Computed values

At the r²SCAN+rVV10 level, C26H48Cl2P2Pd (P1) shows a single-crystal elastic constant C11 of 17.0 GPa, a single-crystal elastic constant C12 of 9.7 GPa, a single-crystal elastic constant C13 of 9.0 GPa, a single-crystal elastic constant C22 of 18.2 GPa, a single-crystal elastic constant C23 of 9.6 GPa and a single-crystal elastic constant C33 of 20.6 GPa.
According to r²SCAN, TlSb4F13 (I-4) has a single-crystal elastic constant C16 of 4.8 GPa.
According to r²SCAN, Sc6CrO12 (R-3) has a single-crystal elastic constant C11 of 244 GPa, a single-crystal elastic constant C12 of 169 GPa, a single-crystal elastic constant C13 of 120 GPa, a single-crystal elastic constant C33 of 310 GPa, a single-crystal elastic constant C44 of 88.1 GPa and a single-crystal elastic constant C14 of -25.5 GPa.
According to r²SCAN+U, Rb4Fe2O5 (C2/c) has a single-crystal elastic constant C44 of 16.8 GPa, a single-crystal elastic constant C55 of 26.4 GPa, a single-crystal elastic constant C66 of 16.0 GPa, a single-crystal elastic constant C15 of -5.8 GPa, a single-crystal elastic constant C25 of 1.9 GPa and a single-crystal elastic constant C35 of 3.6 GPa.
According to r²SCAN, Sr2MgZn2 (C2/c) has a single-crystal elastic constant C11 of 47.8 GPa, a single-crystal elastic constant C12 of 15.7 GPa, a single-crystal elastic constant C13 of 22.7 GPa, a single-crystal elastic constant C22 of 45.5 GPa, a single-crystal elastic constant C23 of 24.1 GPa and a single-crystal elastic constant C33 of 50.9 GPa.
According to r²SCAN, Y2O2Te (Fddd) has a single-crystal elastic constant C11 of 138 GPa, a single-crystal elastic constant C12 of 79.5 GPa, a single-crystal elastic constant C13 of 90.3 GPa, a single-crystal elastic constant C22 of 202 GPa, a single-crystal elastic constant C23 of 65.3 GPa and a single-crystal elastic constant C33 of 180 GPa.
At the r²SCAN level, ScCo2CP (Cmcm) shows a single-crystal elastic constant C44 of 67.8 GPa, a single-crystal elastic constant C55 of 119 GPa and a single-crystal elastic constant C66 of 83.7 GPa.
At the r²SCAN level, NiInGa2 (Cmcm) shows a single-crystal elastic constant C11 of 126 GPa, a single-crystal elastic constant C12 of 77.5 GPa, a single-crystal elastic constant C13 of 81.6 GPa, a single-crystal elastic constant C22 of 187 GPa, a single-crystal elastic constant C23 of 50.9 GPa and a single-crystal elastic constant C33 of 153 GPa.
According to r²SCAN, Co4Al5Si (C2/m) has a single-crystal elastic constant C11 of 324 GPa, a single-crystal elastic constant C12 of 80.2 GPa, a single-crystal elastic constant C13 of 87.0 GPa, a single-crystal elastic constant C22 of 305 GPa, a single-crystal elastic constant C23 of 99.1 GPa and a single-crystal elastic constant C33 of 294 GPa.
At the r²SCAN+rVV10 level, C8H9N3O (P-1) shows a single-crystal elastic constant C45 of 1.0 GPa, a single-crystal elastic constant C46 of 0.8 GPa and a single-crystal elastic constant C56 of -0.9 GPa.
According to r²SCAN+rVV10, Rb3Au3Sb2 (R-3m) has a single-crystal elastic constant C11 of 33.8 GPa, a single-crystal elastic constant C12 of 13.1 GPa, a single-crystal elastic constant C13 of 15.9 GPa, a single-crystal elastic constant C33 of 48.4 GPa, a single-crystal elastic constant C44 of 10.7 GPa and a single-crystal elastic constant C14 of -5.7 GPa.
According to r²SCAN, SrTaSbO6 (P-31c) has a single-crystal elastic constant C11 of 237 GPa, a single-crystal elastic constant C12 of 118 GPa, a single-crystal elastic constant C13 of 53.9 GPa, a single-crystal elastic constant C33 of 99.6 GPa, a single-crystal elastic constant C44 of 39.1 GPa and a single-crystal elastic constant C15 of 15.7 GPa.
According to r²SCAN+rVV10, BaRhBi3 (I4mm) has a single-crystal elastic constant C11 of 94.3 GPa, a single-crystal elastic constant C12 of 47.3 GPa, a single-crystal elastic constant C13 of 52.9 GPa, a single-crystal elastic constant C33 of 71.3 GPa, a single-crystal elastic constant C44 of 11.3 GPa and a single-crystal elastic constant C66 of 22.0 GPa.
At the r²SCAN level, Ti3TaFe8 (R3m) shows a single-crystal elastic constant C11 of 302 GPa, a single-crystal elastic constant C12 of 94.1 GPa, a single-crystal elastic constant C13 of 82.0 GPa, a single-crystal elastic constant C33 of 310 GPa, a single-crystal elastic constant C44 of 90.8 GPa and a single-crystal elastic constant C14 of -17.0 GPa.
At the r²SCAN level, Ti8FeAg3 (P4/mmm) shows a single-crystal elastic constant C11 of 240 GPa, a single-crystal elastic constant C12 of 50.4 GPa, a single-crystal elastic constant C13 of 104 GPa, a single-crystal elastic constant C33 of 167 GPa, a single-crystal elastic constant C44 of 80.8 GPa and a single-crystal elastic constant C66 of 42.1 GPa.
At the r²SCAN level, ZrZnGa2 (P4/mmm) shows a single-crystal elastic constant C11 of 209 GPa, a single-crystal elastic constant C12 of 58.6 GPa, a single-crystal elastic constant C13 of 63.1 GPa, a single-crystal elastic constant C33 of 224 GPa, a single-crystal elastic constant C44 of 69.3 GPa and a single-crystal elastic constant C66 of 79.5 GPa.
At the r²SCAN level, BaZn(SO4)2 (P-3) shows a single-crystal elastic constant C11 of 88.9 GPa, a single-crystal elastic constant C12 of 14.0 GPa, a single-crystal elastic constant C13 of 31.8 GPa, a single-crystal elastic constant C33 of 83.5 GPa, a single-crystal elastic constant C44 of 31.8 GPa and a single-crystal elastic constant C14 of -1.2 GPa.
According to r²SCAN+rVV10, Ba2CaLaTe4 (P2/m) has a single-crystal elastic constant C46 of 14.9 GPa.
According to r²SCAN, ZrIrCu (Cmcm) has a single-crystal elastic constant C44 of 55.4 GPa, a single-crystal elastic constant C55 of 94.6 GPa and a single-crystal elastic constant C66 of 61.6 GPa.
According to r²SCAN, Sr2CuAg (P21/m) has a single-crystal elastic constant C44 of 17.1 GPa, a single-crystal elastic constant C55 of 15.0 GPa, a single-crystal elastic constant C66 of 19.6 GPa, a single-crystal elastic constant C15 of 5.6 GPa, a single-crystal elastic constant C25 of 0.5 GPa and a single-crystal elastic constant C35 of -2.9 GPa.
At the r²SCAN level, MnCoB2 (Amm2) shows a single-crystal elastic constant C11 of 468 GPa, a single-crystal elastic constant C12 of 147 GPa, a single-crystal elastic constant C13 of 126 GPa, a single-crystal elastic constant C22 of 380 GPa, a single-crystal elastic constant C23 of 125 GPa and a single-crystal elastic constant C33 of 468 GPa.
At the r²SCAN level, Al2VS4 (C2/m) shows a single-crystal elastic constant C11 of 129 GPa, a single-crystal elastic constant C12 of 55.1 GPa, a single-crystal elastic constant C13 of 44.8 GPa, a single-crystal elastic constant C22 of 164 GPa, a single-crystal elastic constant C23 of 39.2 GPa and a single-crystal elastic constant C33 of 193 GPa.
According to r²SCAN+U, SrBiMn2O6 (Cm) has a single-crystal elastic constant C46 of 1.0 GPa.
According to r²SCAN+U, alpha-FeSO4 has a single-crystal elastic constant C11 of 180 GPa, a single-crystal elastic constant C12 of 57.4 GPa, a single-crystal elastic constant C13 of 66.9 GPa, a single-crystal elastic constant C22 of 117 GPa, a single-crystal elastic constant C23 of 37.0 GPa and a single-crystal elastic constant C33 of 86.9 GPa.
At the r²SCAN level, Mg2PtGe (P21/m) shows a single-crystal elastic constant C46 of 12.1 GPa.
According to r²SCAN+rVV10, InAlF6 (C2/m) has a single-crystal elastic constant C11 of 222 GPa, a single-crystal elastic constant C12 of 8.4 GPa, a single-crystal elastic constant C13 of 125 GPa, a single-crystal elastic constant C22 of 50.8 GPa, a single-crystal elastic constant C23 of 5.8 GPa and a single-crystal elastic constant C33 of 189 GPa.
According to r²SCAN, SrGe7P12 (R-3) has a single-crystal elastic constant C11 of 111 GPa, a single-crystal elastic constant C12 of 22.3 GPa, a single-crystal elastic constant C13 of 23.8 GPa, a single-crystal elastic constant C33 of 85.9 GPa, a single-crystal elastic constant C44 of 29.8 GPa and a single-crystal elastic constant C14 of -1.3 GPa.
According to r²SCAN, NiRh6Zn (C2/m) has a single-crystal elastic constant C44 of 151 GPa, a single-crystal elastic constant C55 of 104 GPa, a single-crystal elastic constant C66 of 150 GPa, a single-crystal elastic constant C15 of -30.6 GPa, a single-crystal elastic constant C25 of -3.1 GPa and a single-crystal elastic constant C35 of 34.9 GPa.
According to r²SCAN+rVV10, Bi (Im-3m) has a single-crystal elastic constant C11 of 73.9 GPa, a single-crystal elastic constant C12 of 52.8 GPa and a single-crystal elastic constant C44 of 24.1 GPa.
According to r²SCAN+rVV10, C6H5FN2O4 (Pc) (remark: elastically unstable) has a single-crystal elastic constant C44 of 11.1 GPa, a single-crystal elastic constant C55 of 3.2 GPa, a single-crystal elastic constant C66 of -2.1 GPa, a single-crystal elastic constant C15 of -4.8 GPa, a single-crystal elastic constant C25 of -1.4 GPa and a single-crystal elastic constant C35 of -3.5 GPa.
At the r²SCAN+U level, Fe2ZrO5 (Cmcm) shows a single-crystal elastic constant C44 of 82.7 GPa, a single-crystal elastic constant C55 of 82.8 GPa and a single-crystal elastic constant C66 of 36.1 GPa.
At the r²SCAN level, Ba2CuAu (Pmc21) shows a single-crystal elastic constant C11 of 50.4 GPa, a single-crystal elastic constant C12 of 20.2 GPa, a single-crystal elastic constant C13 of 20.7 GPa, a single-crystal elastic constant C22 of 28.3 GPa, a single-crystal elastic constant C23 of 19.0 GPa and a single-crystal elastic constant C33 of 46.1 GPa.